- calcite-type ScBO3 in R-3c: DFT-PBE unit cell dimension a 4.793 angstrom, c-axis lattice parameter 15.47 angstrom, volumetric mass density 3.360 g/cc, ⟨dNN⟩ 1.538 angstrom, average O nearest-neighbor distance 1.387 angstrom; vs lab value: a = 4.759, c = 15.321 Å (calcite type), density = 3.45 g/cm³ (calcite type)